Calculated properties

Task: estimate the DFT (r2SCAN) result for cadmium incorporated on the mercury sublattice in HgZn2Se3 (space group Cc, #9) (1 in 6).
Answer: cell parameter a 7.128 Å, lattice constant b 12.40 Å, unit-cell parameter c 7.107 Å, average bond length at the dopant site (4 nearest neighbors) 2.644 Å and relative change in volume per atom -0.094 %

Q: What does DFT (r2SCAN) give for arsenic incorporated on the niobium sublattice in A15 Nb3Al (space group Pm-3n, #223) (1 in 24)?
A: The cell parameter a is 5.182 Å, the average bond length at the dopant site (14 nearest neighbors) is 3.058 Å and the relative change in volume per atom is -0.030 %.